First-principles data

* rock-salt CaSe (Fm-3m), As on Se's site: DD-RSH-CAM trap level E_t − E_v (+/3+) 0.31 eV, trap depth E_c − E_t (+/3+) 3.30 eV, trap level E_t − E_v (0/+) 0.71 eV, donor ionization energy (0/+) 2.90 eV, acceptor ionization energy (-/0) 1.49 eV, trap depth E_c − E_t (-/0) 2.12 eV
* RbSbBrF3 (P-1, #2), small electron polaron: r²SCAN E_trap 1.51 eV, energy level below the conduction band minimum 3.63 eV, lattice distortion energy 2.12 eV
* ErPO4 (I41/amd, #141), H_i defect, at the chemical potential limit most favorable to the defect: r²SCAN with HSE06 band edges (remark: further charges may be stable) defect formation energy with E_F halfway between the VBM and CBM 2.32 eV
* α-Al2O3 (R-3c, #167), C_Al–Hf_Al center: PBE0 (remark: C_Al–Hf_Al(-3) has rearranged away from the named sites; the host may rearrange around C_Al–Hf_Al(-3); the host may rearrange around C_Al(-3)) binding energy of the complex (positive if bound) for (C_Al–Hf_Al)³⁻ from C_Al³⁻ + Hf_Al⁰ 3.01 eV
* W2FeB2 (P4/mbm), (201) surface, ending in B over W: r²SCAN m_loc of the uppermost Fe sites 2.49 μB
* tetragonal ZrO2, Va_O defect: r²SCAN with HSE06 band edges (remark: further charges may be stable) trap level E_t − E_v (0/2+) 4.48 eV, trap depth E_c − E_t (0/2+) 1.22 eV
* (111) CsCl-type GaIr surface (Pm-3m, #221), Ga-terminated, with Ir beneath and, on the other side, Ir-terminated, with Ga beneath: r²SCAN mean surface energy γ 1.62 J/m2, isotropic part of the mean tensile surface stress 3.8 N/m
* chalcopyrite AgAlS2 (I-42d), Sr on Ag's site: HSE06 trap level E_t − E_v (0/+) 3.10 eV, donor ionization energy (0/+) 0.06 eV